Calculated properties

Compound, System, Functional, EA [eV]
tungsten disulphide (WS2), 2D slab, PBE, 3.57